Calculated properties

2×1-reconstructed (100) face of silicon with one hydrogen atom chemisorbed on every dimer atom, band of the symmetric B-H stretch of BH2 bonded to B (one mode per cell) at the reacting site after the step Si-H* + B2H6 → Si-B2H5* + H2, supercell cross-section 1.2 nm² by GGA-PBEsol (remark: the product may have lower forms) → average bond length for the stretching mode 1.203 Å
α-cristobalite SiO2(101) with 4.9 single silanols per nm², band of the O-H stretch of hydrogen-bonded OH bonded to Hf (mixed with the O-H stretch of weakly hydrogen-bonded OH bonded to Si; one mode per cell) at the reacting site after the step O-HfBr3* + H2O → O-HfBr2(OH)* + HBr (earlier: HfBr4 binds at O-H and loses Br as HBr), 1.6 nm² cell by GGA-PBEsol (remark: the product may have lower forms) → average bond length for the stretching mode 0.987 Å
bare Ir(111) surface, band of the antisymmetric C-H stretch of CH3 bonded to Al and Ir (the higher in wavenumber of 2 such; one mode per cell) at the reacting site before the step Cl* + AlMe2* → AlMe2Cl (earlier: AlMe2Cl monomer dissociates at its bond to Cl), supercell cross-section 1.0 nm² by r2SCAN+rVV10 → average bond length for the stretching mode 1.092 Å, Cartesian interatomic force constant along the bond 30.4 eV/Å²
ruthenium(0001) carrying a quarter monolayer of oxygen in hcp hollows, (2×2), band of the symmetric Ru-O stretch of O bonded to three Ru and Ti (the higher in wavenumber of 2 such; one mode per cell) at the reacting site after the step TiCl4 → TiCl3* + Cl*, supercell cross-section 1.0 nm² by r2SCAN+rVV10 (remark: the product may have lower forms) → average bond length for the stretching mode 2.181 Å, Cartesian interatomic force constant along the bond 2.5 eV/Å²